First-principles data

Within HSE06, the (010) LiWSbO6 surface (Pbcn) (top layer 2 O, then Li, from the bulk band edges) is found to have an ionization potential of 9.1 eV.

The Ti_{Ta} defect in alumotantite (AlTaO4) (at the defect's most favorable μ limit) was studied in r2SCAN with HSE06 band edges (remark: further charges may be stable), where its defect formation energy ΔHD,q (q = +1, EF = EV) equals 2.18 eV, its defect formation energy ΔHD,q (q = 0, EF = EV) equals 1.79 eV, its defect formation energy ΔHD,q (q = -1, EF = EV) equals 2.87 eV and its defect formation energy ΔHD,q (q = -2, EF = EV) equals 7.45 eV.

Within r2SCAN, the (001) surface of Pr2Tl (Pmmn) (ending in Tl over Pr) is found to have a work function φ of 3.4 eV.

Within r2SCAN with HSE06 band edges, the Ni_{Sn} defect in Ag2ZnSnS4 (I-42m) (at the defect's most favorable μ limit) is found to have a defect formation energy ΔHD,q (q = +2, EF = EV) of 1.90 eV, a defect formation energy ΔHD,q (q = +1, EF = EV) of 1.36 eV, a defect formation energy ΔHD,q (q = 0, EF = EV) of 1.63 eV, a defect formation energy ΔHD,q (q = -1, EF = EV) of 2.31 eV and a defect formation energy ΔHD,q (q = -2, EF = EV) of 3.81 eV.